DFT results

With r2SCAN+U, scaled to measurement, we obtain for Mg4O3(OH)2 (P-3m1) an Eem(Mn²⁺) from r²SCAN+U of 1.71 eV. With r2SCAN+U, scaled to measurement, we obtain for Mg4ZnSe5 (R3m) an Eem(Mn²⁺) from r²SCAN+U of 2.32 eV. Calculations on rock-salt MgSe (Fm-3m) with r2SCAN+U, scaled to measurement yield an Eem(Mn²⁺) from r²SCAN+U of 1.87 eV. With r2SCAN+U, scaled to measurement, we obtain for MgZnSnO4 (Imma) an Eem(Mn²⁺) from r²SCAN+U of 2.57 eV. With r2SCAN+U, scaled to measurement, we obtain for ZnBeGe2N4 (I-4) an Eem(Mn²⁺) from r²SCAN+U of 2.17 eV. Calculations on ZnSO4 (F-43m) with r2SCAN+U, scaled to measurement yield an Eem(Mn²⁺) from r²SCAN+U of 2.71 eV. Calculations on magnesium tin oxide (Mg3Sn2O7) (Cmc2_1) with r2SCAN+U, scaled to measurement yield an Eem(Mn²⁺) from r²SCAN+U of 1.86 eV. Calculations on K2NiF4-type Rb2MgF4 with r2SCAN+U, scaled to measurement yield an Eem(Mn²⁺) from r²SCAN+U of 2.10 eV. With r2SCAN+U, scaled to measurement, we obtain for calcium tin oxide (Ca2SnO4) (Pbca) an Eem(Mn²⁺) from r²SCAN+U of 2.09 eV. Calculations on Mg6GeO8 (Fm-3m) with r2SCAN+U, scaled to measurement yield an Eem(Mn²⁺) from r²SCAN+U of 1.68 eV. Calculations on Ca2AlO3I (P4/nmm) (ion: Mn2+) with r2SCAN+U, scaled to measurement yield an Eem(Mn²⁺) from r²SCAN+U of 1.893 eV. With r2SCAN+U, scaled to measurement, we obtain for LiMgPO4 (Pnma) an Eem(Mn²⁺) from r²SCAN+U of 1.89 eV. With r2SCAN+U, scaled to measurement, we obtain for cation-ordered orthorhombic ZnTiN2 (remark: relaxed in a mixed state, so perhaps too high) an Eem(Mn²⁺) from r²SCAN+U of 2.22 eV. With r2SCAN+U, scaled to measurement, we obtain for ZnSb2F8 (C2/m) an Eem(Mn²⁺) from r²SCAN+U of 2.10 eV. With r2SCAN+U, scaled to measurement, we obtain for zinc titanium tantalum oxide (ZnTiTa2O8) (P2) an Eem(Mn²⁺) from r²SCAN+U of 1.76 eV. Calculations on calcium thorium bromide (CaThBr6) (Pmma) with r2SCAN+U, scaled to measurement yield an Eem(Mn²⁺) from r²SCAN+U of 1.87 eV.